Simulation summary

In3GaAl2N6 (Cm, #8) was studied in LDA (VWN), where its theoretical band gap E_g equals 0.8 eV.